Simulation summary

* Hf2V3Ag in R-3m: MACE-MPA-0 (machine-learned potential) formation energy 0.11 eV/atom